Calculated properties

triclinic Fe22Ni7O40 [P-1]
functional: r2SCAN+U
computed direct gap Eg^dir: 2.17 eV

monoclinic PtAg3SbTe4 [P21/c], treated as non-magnetic
functional: r2SCAN+rVV10
V/N: 25 A^3/atom